Compound & Symmetry & Theory & Result \\
\hline
Rb2NaPBr6 & Fm-3m, cubic & r2SCAN+rVV10 & minimum P–Br interatomic distance 2.56 angstrom; minimum Na–Br interatomic distance 2.82 angstrom; minimum Rb–Br interatomic distance 3.81 angstrom \\
Cs2NaCrO4 & P21, monoclinic & r2SCAN+U & modulus of the chromium nuclear quadrupole coupling e²Qq/h 33.7 MHz; frequency of the uppermost Cr NQR line 17.2 MHz \\
SrCuPdF6 & P312, trigonal & r2SCAN meta-GGA & ρ_calc 4.57 g/cm³ \\
CuAu2Zn6 & Immm, orthorhombic & r2SCAN meta-GGA & minimum Cu–Zn interatomic distance 2.50 angstrom; minimum Au–Zn interatomic distance 2.62 angstrom \\
Cu3Ag & P4/nmm & r2SCAN meta-GGA & Cu 3d PDOS per atom integrated over occupied states 9.8; copper 3d band centre (filled states only, Fermi level at zero) -2.90 eV; Ag 4d PDOS per atom integrated over occupied states 9.9; silver 4d band centre (filled states only, Fermi level at zero) -5.06 eV \\
Ba2InSnTe5 & Cmc21 & r2SCAN+rVV10 & unscreened plasma frequency 1.64 eV; v_F,rms 3.51 ×10⁵ m/s; ρλ 71.1 ×10⁻¹⁶ Ω m²; lowest plasma frequency ω_p 0.44 eV; ω_p,max 2.17 eV; ρλ product along the best axis 41.1 ×10⁻¹⁶ Ω m² \\
Fe6Co2N & I4/mmm, tetragonal & r2SCAN meta-GGA & resistivity–mean free path product along the worst axis 20.5 ×10⁻¹⁶ Ω m²; degree of transport spin polarisation 11 % \\
Mg4Pt & Pbam, orthorhombic & r2SCAN meta-GGA & density of states at the Fermi level 0.38 per eV per atom \\
CoC4N2H4Cl2 & Cmmm, orthorhombic & r2SCAN+rVV10 & mean Bader effective charge Q_B of Co 1.28 e; mean Bader effective charge Q_B of C 0.55 e; mean Bader effective charge Q_B of N -1.32 e; mean Bader effective charge Q_B of H 0.12 e; mean Bader effective charge Q_B of Cl -0.67 e \\
Ba(NH3)2S2 & P-1, triclinic & r2SCAN with spin–orbit coupling & r2SCAN E_g w/ SOC 2.22 eV \\
Zn2Fe7O12 & I41/amd, tetragonal & r2SCAN+U & mean Bader effective charge Q_B of Zn 1.34 e; mean Bader effective charge Q_B of Fe 1.85 e; mean Bader effective charge Q_B of O -1.30 e \\
CuNi9O10 & P-1, triclinic & r2SCAN+U & elastic shear modulus 94.8 GPa; modulus of elasticity in tension 247 GPa; Poisson's ratio 0.30; ρ_calc 6.80 g/cm³; incompressibility K 208 GPa; universal anisotropy 0.14 \\